[r2SCAN meta-GGA] low-density amorphous InGaZnO4 (4.75 g/cm³), In atom (bonded to 5 O; 3.54 Å from the defect) at interstitial H (charge -1; as H on metal; nearest metals Ga at 1.5 Å, In at 3.0 Å, Ga at 3.2 Å, Ga at 3.4 Å and Ga at 3.5 Å) (remark: not checked against measurements; a learned potential made the glass; usually not the lowest form at this charge; without the cell's charged background, about 0.2 eV higher per unit of positive charge; with the core hole its sign may differ): initial-state In 1s core-level shift (CLS) from the mean In binding energy in the defect-free film = -0.57 eV, initial-state In 1s core-level binding energy shift relative to the same atom in the defect-free structure = -0.01 eV